compound & system & functional & remark & result \\
\hline
clean TiN(100) surface & MoO2Cl2 adsorbed on a full inhibitor layer of 1,2-ethanedithiol (bound by ethanedithiol → C2H5S2* + ½ H2; 3.4 per nm²), 1.78 nm² cell, gas at 10 Pa & transition-state theory on optB88-vdW//r²SCAN+rVV10 & not checked against measurements; the inhibitors move aside, over an unknown barrier; the reference layer relaxed to a lower form; with estimated vibrations & base-10 logarithm of the equilibrium fractional coverage of the intact adsorbate at 400 °C, without reactions -0.9 \\
amorphous HfO2 with 6.7 F per nm² & HfCl4 adsorbed on a full inhibitor layer of aniline (bound by aniline → aniline*; 3.3 per nm²), 1.19 nm² cell, gas at 10 Pa & transition-state theory on ωB97M-V//r²SCAN+rVV10 & not checked against measurements; one patch of a glass that a learned potential made; the slab has a lower form; with estimated vibrations & base-10 logarithm of the equilibrium fractional coverage of the intact adsorbate at 250 °C, without reactions -7.4 \\
bare ruthenium(0001) & HfCl4 adsorbed on a full inhibitor layer of 1,3-diisopropylimidazol-2-ylidene (bound by IiPr → C9H15N2* + ½ H2; 1.9 per nm²), 1.57 nm² cell, gas at 10 Pa & transition-state theory on optB88-vdW//r²SCAN+rVV10 & not checked against measurements; with estimated vibrations & base-10 logarithm of the equilibrium fractional coverage of the intact adsorbate at 250 °C, without reactions -7.6 \\
OH-terminated α-cristobalite SiO2(101) (single silanols, 4.9 OH/nm²) & MoCl5 adsorbed on a full inhibitor layer of (dimethylamino)trimethylsilane (bound by SiMe3(NMe2) + H* → SiC3H9* + C2H7N; 2.5 per nm²), less one molecule per cell,, 1.63 nm² cell, gas at 10 Pa & transition-state theory on HSE06-D3(BJ)//r²SCAN+rVV10 & not checked against measurements; with estimated vibrations & base-10 logarithm of the equilibrium fractional coverage of the intact adsorbate at 400 °C, without reactions -6.7 \\